| Compound | Symmetry | System | Theory | Remark | Ionisation energy [eV] |
|---|---|---|---|---|---|
| tetragonal copper indium oxide Cu2InO4 (110) | I41/a | top layer O, then 2 Cu, from the bulk band edges | r2SCAN | - | 6.08 |
| danburite (CaSi2B2O8) | - | (001) facet, top layer CaB2O3, then 2 O, from the bulk band edges | r2SCAN | - | 7.62 |
| tetragonal Sr2CuWO6 (strontium copper tungstate) | I4/m | (112) facet, top layer a half-occupied layer of O, then O, from the bulk band edges | r2SCAN | - | 5.82 |
| trigonal barium strontium tantalum oxide Ba3SrTa2O9 (0001) | P-3m1 | top layer a half-occupied layer of Sr, then Ba, from the bulk band edges | HSE06 | - | 3.43 |
| melilite-type Na2ZnV2O7 (101) | - | top layer O (out of 3 O), then Na, 2 O (out of 3 O) and V, from the bulk band edges | HSE06 | - | 8.09 |
| LiSrP3O9 | P-1 | (001) surface, ending in O over P, O, O and 2 O, from the bulk band edges | r2SCAN | - | 9.99 |
| orthorhombic Ba(OH)2·H2O (110) | Pmc21 | top layer H (out of OH), then O (out of OH), OH and BaH, from the bulk band edges | r²SCAN+rVV10 | - | 5.76 |
| orthorhombic barium palladium oxide Ba2PdO3 (110) | Immm | top layer O, then Ba2PdO2, from the bulk band edges | HSE06 | - | 5.39 |
| monoclinic NiP2O6 (nickel(II) metaphosphate) | C2/c | (110) facet, top layer Ni, then a half-occupied layer of Ni and O, from the bulk band edges | HSE06 | - | 8.24 |
| cubic strontium calcium fluoride SrCa3F8 (110) | Pm-3m | top layer Ca2F4, then SrCaF4, from the bulk band edges | HSE06 | - | 8.94 |
| cubic palladium hafnium fluoride PdHfF6 (100) | Fm-3m | top layer F, then PdHfF4, from the bulk band edges | r2SCAN | - | 8.64 |
| monoclinic barium erbium chloride Ba2ErCl7 (010) | P21/c | top layer Cl, then Ba, from the bulk band edges | r²SCAN+rVV10 | 4f levels left out | 7.23 |